RPBE + defect scattering theory predicts that antisite silicon on the nickel sublattice in NiSi (Pnma) (remark: not checked against measurements) has an orientationally averaged specific residual resistivity (dilute limit) of 21.8 μΩ cm per at.%.
r²SCAN gives a manganese interstitial defect in B1 MgO (remark: this charge state isn't settled) a QTAIM charge of the Mn atom with the defect in the +2 charge state of 1.04 e.
ωB97M-V//ωB97X-D3(BJ) gives the gas-phase reaction LaF3⁻ → LaF2 + F⁻ (remark: not checked against measurements) a dissociation energy at 0 K of 4.11 eV.
harmonic transition-state theory on RPBE//rev-vdW-DF2 predicts that MoCl5(a) → MoCl4(a) + Cl(a) on the Mo(110) surface with a preadsorbed oxygen density of 6.2 atoms/nm² (1.12 nm² cell) (remark: the layer rearranges into a higher form than its reference, and a lower one may exist; it may split as it lands; the saddle has no imaginary mode on a rigid slab; may be too fast, as any rise to the separated fragments isn't counted) has a log10 of the forward rate constant in s⁻¹ at 200 °C of 12.2, a log10 of the forward rate constant in s⁻¹ at 300 °C of 12.2 and a log10 of the forward rate constant in s⁻¹ at 400 °C of 12.2.
PBE0-D3(BJ)//ωB97X-D3(BJ) predicts that dissociative electron capture by gaseous ReCl4 to give ReCl3 + Cl⁻ (remark: not checked against measurements) has a minimum energy thermochemically required for the reaction at 0 K of -0.24 eV.
rev-vdW-DF2 gives adsorbed Ti(CH3)Cl3 on Si-terminated C54-TiSi2(111) (remark: some starts fell apart, so it may be short-lived) a change in zero-point energy upon adsorption of 0.06 eV, a Bader net charge Q_ads of -0.90 e, a Δφ on adsorption at 1.36 nm² per adsorbate of 0.26 eV and a highest unscaled harmonic adsorbate frequency ω_max of 3028 cm-1.
HSE06 on r2SCAN geometries gives an O atom (bonded to 1 In, 1 Ga and 1 Zn; 3.03 Å from the defect) at an O vacancy holding two H (charge +2; as one H on metal and a hydroxyl; the missing O was bonded to 1 In, 1 Ga and 1 Zn; nearest metals Zn at 1.9 Å, Ga at 2.0 Å, In at 2.5 Å, Ga at 2.7 Å and Ga at 3.1 Å) in amorphous InGaZnO4 (remark: such values missed their lab check; a learned potential made the glass) a ¹⁷O quadrupole coupling constant (C_Q) of -4.00 MHz.
HSE gives C_i near the SiO2/4H-SiC(11-20) interface (0.9 Å into the amorphous SiO2 from interface 1, bonded to 1 C + 1 O at charge +2, bonded to 1 O at charge -2) (remark: one site in one model; includes a wider rearrangement of the stack; the defect moves or rebonds away from this site; this method missed its lab check; includes rebonding) a mass-weighted distortion ΔQ (+2/0) of 13.2 amu^½ Å.
harmonic transition-state theory on RPBE//rev-vdW-DF2 gives the reaction Sc(CH3NC(CH3)NCH2)Cp2* → ScCp2* + CH3NC(CH3)NCH2* on Al/Sc-terminated Al3Sc(111) (remark: the barrier may be far too high, as the path may not begin at the reactant's lowest pose) a log10 of the forward rate constant in s⁻¹ at 200 °C of -1.2, a log10 of the forward rate constant in s⁻¹ at 300 °C of 1.0, a log10 of the forward rate constant in s⁻¹ at 400 °C of 2.5 and a log10 of the backward rate constant in site⁻¹ s⁻¹ at 300 °C and unit coverages of 2.1.
ωB97M-V//ωB97X-D3(BJ) predicts that the gas-phase dissociative electron attachment e⁻ + SbF2Cl → SbFCl + F⁻ (remark: not checked against measurements) has a minimum energy thermochemically required for the reaction at 0 K of 1.43 eV.
rev-vdW-DF2 predicts that CoCp(CO)2 adsorbed on Ir(111), with a quarter layer of O in fcc hollows (2×2) (coverage 0.98 per nm², intact) (remark: partly dissociated, with a bond stretched by over 18%; at best metastable, as a reacted form is lower in r2SCAN+rVV10; a bond of the surface opens) has a shortest bond from adsorbate C to surface Ir of 1.97 Å.
r²SCAN predicts that an yttrium substitutional in fcc Cu (remark: the same calculation in PBEsol missed its lab check) has a trace of the relaxation volume tensor of 16.7 Å3, a rate of change of formation energy with (111) in-plane biaxial tensile strain of -218 meV/% and a dE_f/dε (uniaxial stress ∥ [100], tensile ε > 0) of -29 meV/%.
r2SCAN + Boltzmann transport with a constant mean free path predicts that AuLiMgSn (F-43m) (r2SCAN structure) (remark: this method missed its lab check; the lattice has imaginary phonons at 295 K in one or more functionals; the bands' parts of the mean Hall coefficient nearly cancel, so unequal scattering could change even its sign) has an ordinary Hall effect (OHE) coefficient at 295 K (weak field, negative for electrons) of 2.10 ×10⁻¹⁰ m³/C.
r²SCAN gives ZrO2 (polar orthorhombic, Pca2_1) co-doped with Ga on 3.12% and Sc on 3.12% of cation sites, with charge-compensating vacancies on 1.56% of the O sublattice (stress-free, one quasi-random Zr30GaScO63 cell, lowest unconstrained path found for polarization reversal in 32 formula units) (remark: not checked against measurements) an activation barrier for ferroelectric switching of 28.6 meV per formula unit.
r2SCAN+rVV10 predicts that wurtzite Al0.75Sc0.25N with Hf on 6.25% of the cation sites and compensating vacancies on 2.08% of the cation sites ((0001) film at -3% biaxial strain, one quasi-random Al32Sc12Hf3N48 cell) (remark: this method missed its lab check) has a thickness coupling coefficient kt² of 10.1 %.
HSE predicts that a hydrogen interstitial defect in c-BN (charge 0, spin 1/2, about C3v symmetry, nucleus: B with 4 N at 1.56 to 1.58 Å, 2.59 Å from the atom with the most spin, mean of 6 alike) has a boron-11 quadrupole coupling constant (QCC) of -0.12 MHz, a Voronoi atomic spin population ρ of 0.008 electrons, an integrated s spin density inside the atomic PAW sphere of 0.001 electrons and a net p-electron spin within the atom's projector augmented-wave sphere of 0.004 electrons.
RPBE//rev-vdW-DF2 gives AlHCl2(a) → AlHCl(a) + Cl(a) on IrAl(110)-Al/Ir an apparent activation energy relative to the gas-phase reactant of -1.90 eV.
r2SCAN+rVV10 gives pseudomorphic V on W(100) an ε∥ vs. own bcc (100) (+ tensile, − compressive) of 6.3 %.
HSE predicts that Nb substitution at W paired with a neighbouring H adatom, free-standing 2D 2H-WS2 (remark: the same atoms are lower as another defect; a charge is only barely stable; such values missed their lab check) has a (0/−1) level relative to the valence band maximum of 2.36 eV, a (0/−1) level's depth below the conduction band minimum of 0.01 eV and a vacuum-referenced (0/-1) charge transition level of -3.76 eV.
CCSD(T)//ωB97X-D3(BJ) gives the gas-phase electron-impact dissociative ionization Al(NH3) + e⁻ → Al⁺ + NH3 + 2e⁻ (remark: not checked against measurements; a structure keeps a stray imaginary mode) a minimum energy thermochemically required for the reaction at 0 K of 6.45 eV.
GGA-PBEsol gives isolated Mo(ads) on biaxially strained Rh(111) (ε = −3%, compressive) (remark: the same calculation in r2SCAN+rVV10 missed its lab check on metal adatoms) an atomic adsorption energy with respect to the isolated atom (negative means binding) of -5.346 eV.
transition-state theory on ωB97M-V//r2SCAN+rVV10 gives HfCl4 adsorbed on a full inhibitor layer of tris(dimethylamino)(methyl)silane (bound by SiMe(NMe2)3 + H* → SiC5H15N2* + C2H7N; 1.4 per nm²) on non-crystalline SiO2 with 4.1 surface OH groups per square nanometer (1.45 nm² cell) (remark: not checked against measurements; one patch of a glass that a learned potential made; the slab has a lower form; with estimated vibrations) an Ea(molecular desorption, 250 °C) in the Arrhenius rate law of 0.90 eV, a log10 of the molecular desorption rate constant in s⁻¹ at 150 °C of 6.5, a log10 of the molecular desorption rate constant in s⁻¹ at 250 °C of 8.5 and a log10 of the molecular desorption rate constant in s⁻¹ at 350 °C of 9.9.
LAK on r2SCAN geometries predicts that an In atom (bonded to 6 O; 4.00 Å from the defect) at an O vacancy (charge +2; the missing O was bonded to 1 In and 3 Zn; nearest metals Zn at 1.9 Å, Zn at 2.1 Å, In at 2.2 Å, Zn at 2.5 Å and Zn at 3.6 Å) in amorphous oxide with a metal composition of In:Ga:Zn = 1:1:4 (remark: such values missed their lab check, which had only other elements; a learned potential made the glass) has a nuclear quadrupole interaction constant C_Q(¹¹⁵In) of -129 MHz.
LDA gives NaCl-type Ga0.75Sc0.25N with La substituting 4.17% of the cations (stress-free, one quasi-random Ga34Sc12La2N48 cell) (remark: the same calculation in r2SCAN+rVV10 missed its lab check) a ΔE vs. wurtzite (B4) of 445.7 meV per formula unit.